formula & system & functional & remark & ¹⁷O QCC (C_Q) [MHz] & quadrupolar asymmetry parameter η_Q \\
\hline
amorphous InGaZnO4 (cooled at 270 K/ps) & O atom (bonded to 1 In, 1 Ga and 1 Zn; 2.75 Å from the defect) at interstitial H (charge -1; as H on metal; nearest metals Ga at 1.6 Å, Ga at 2.2 Å, In at 2.2 Å, Ga at 2.8 Å and Zn at 3.0 Å) & r²SCAN & such values missed their lab check; a learned potential made the glass; usually not the lowest form at this charge; the sign means little, as η is near 1 & 4.79 & 0.98 \\